{"formula": "defect chalcopyrite Al₂CdTe₄", "xc": "r²SCAN+rVV10", "shear modulus [GPa]": 18, "Young's modulus [GPa]": 46}
{"formula": "olivine-type Mg₂GeSe₄", "xc": "DFT-r2SCAN", "shear modulus [GPa]": 25, "Young's modulus [GPa]": 65}
{"formula": "tetragonal AlNaSe₂", "sg": "I4/mcm, No. 140", "xc": "DFT-r2SCAN", "shear modulus [GPa]": 12, "Young's modulus [GPa]": 32}
{"formula": "rhombohedral Sr₃B₂O₆", "sg": "R3̄c, No. 167", "xc": "DFT-r2SCAN", "shear modulus [GPa]": 21, "Young's modulus [GPa]": 57}
{"formula": "orthorhombic Rh₆MnSc₅", "sg": "Immm, No. 71", "xc": "DFT-r2SCAN", "shear modulus [GPa]": 67, "Young's modulus [GPa]": 175}
{"formula": "orthorhombic Al₂Cr₃B₄", "sg": "Immm, No. 71", "xc": "DFT-r2SCAN", "shear modulus [GPa]": 171, "Young's modulus [GPa]": 403}
{"formula": "triclinic Bi₁₆WMg₇Ca₁₆", "sg": "P1, No. 1", "xc": "r²SCAN+rVV10", "shear modulus [GPa]": 21, "Young's modulus [GPa]": 52}
{"formula": "Tb5Ni2Bi", "sg": "I4/mcm", "xc": "DFT-r2SCAN", "shear modulus [GPa]": 21, "Young's modulus [GPa]": 57}
{"formula": "orthorhombic Sc₂YO₄", "sg": "Cmmm, No. 65", "xc": "r²SCAN+rVV10", "shear modulus [GPa]": 85, "Young's modulus [GPa]": 209}
{"formula": "YIG (Fe₅Y₃O₁₂)", "xc": "DFT-r2SCAN", "shear modulus [GPa]": 75, "Young's modulus [GPa]": 196, "observed": "shear modulus 78.33 GPa (garnet, 293 K, Hill average of single-crystal elastic constants, ultrasonic pulse), Young's modulus 201.7 GPa (garnet, 296 K, Hill average of single-crystal stiffnesses)"}
{"formula": "La2MgNiO6", "sg": "R-3", "xc": "r²SCAN+rVV10", "shear modulus [GPa]": 76, "Young's modulus [GPa]": 199}
{"formula": "orthorhombic Ga₂Ca₅As₆", "sg": "Pbam, No. 55", "xc": "DFT-r2SCAN", "shear modulus [GPa]": 37, "Young's modulus [GPa]": 91}
{"formula": "Mg4CdSe5", "sg": "R3m", "xc": "r²SCAN+rVV10", "shear modulus [GPa]": 16, "Young's modulus [GPa]": 45}
{"formula": "monoclinic HfDyF₇", "sg": "P2₁, No. 4", "xc": "DFT-r2SCAN", "shear modulus [GPa]": 34, "Young's modulus [GPa]": 85}
{"formula": "trigonal Bi₂S", "sg": "P3̄m1, No. 164", "xc": "r²SCAN+rVV10", "shear modulus [GPa]": 19, "Young's modulus [GPa]": 49}
{"formula": "cubic AlCuScLi", "sg": "F4̄3m, No. 216", "xc": "DFT-r2SCAN", "shear modulus [GPa]": 70, "Young's modulus [GPa]": 165}